Calculated properties

At the r²SCAN+rVV10 level, monoclinic RbPuGeTe3 (space group P21/m, #11) shows a hole effective mass along the b axis of 0.90 m_0, a hole effective mass at 5° from the normal to the ab plane of 5.2 m_0 and a mh* (5° from a) of 17 m_0.
According to r2SCAN, trigonal RbK2ScV2O8 (space group P-3m1, #164) has an effective hole mass parallel to the ab plane of 3.0 m_0 and an effective hole mass along the crystallographic c axis of 3.1 m_0.
At the r²SCAN+rVV10 level, AgHg2AlTe4 (space group I-42m) shows an effective hole mass parallel to the ab plane of 0.66 m_0 and an effective hole mass along the crystallographic c axis of 0.59 m_0.
At the r²SCAN+rVV10 level, rhombohedral Ca2PbUS6 (space group R3, #146) shows an effective hole mass parallel to the ab plane of 1.4 m_0 and an effective hole mass along the crystallographic c axis of 0.88 m_0.
At the r2SCAN level, KCO2N5 (space group P21/c) shows a hole effective mass at 12° from [10−1] of 6.9 m_0, a hole effective mass along the b axis of 11 m_0 and a hole effective mass at 16° from [101] of 28 m_0.
According to r²SCAN+rVV10, Li2HgGeSe4 (space group I-42m) has an effective hole mass parallel to the ab plane of 0.93 m_0 and an effective hole mass along the crystallographic c axis of 1.0 m_0.
At the r²SCAN+U level, rhombohedral Sr6YFe(BO3)6 (space group R-3, #148) shows an effective hole mass parallel to the ab plane of 15 m_0 and an effective hole mass along the crystallographic c axis of 7.2 m_0.
At the r2SCAN level, NaCa2TcN4 (space group Pmn21) shows a mh* along a of 4.2 m_0, an effective hole mass along the crystallographic c axis of 5.6 m_0 and a hole effective mass along the b axis of 9.3 m_0.
At the r2SCAN level, monoclinic Rb2CaThO4 (space group P2/m, #10) shows a hole effective mass at 8° from [10−1] of 0.82 m_0, a hole effective mass along the b axis of 4.2 m_0 and a hole effective mass at 2° from [101] of 5.1 m_0.
At the r²SCAN+U level, triclinic Mg2MnAsO6 (space group P1, #1) shows a mh* (10° from b*) of 4.7 m_0, a hole effective mass at 10° from [101] of 34 m_0 and a hole effective mass at 16° from [10−1] of 44 m_0.
At the r2SCAN level, monoclinic Al4Si2O8(OH)F3 (space group Pc, #7) shows a mh* (11° from a) of 1.9 m_0, a hole effective mass at 11° from the normal to the ab plane of 6.1 m_0 and a hole effective mass along the b axis of 20 m_0.
At the r2SCAN level, orthorhombic K2Pt(CN)4 (potassium platinocyanide) (space group Pccn, #56) shows an effective hole mass along the crystallographic c axis of 0.28 m_0.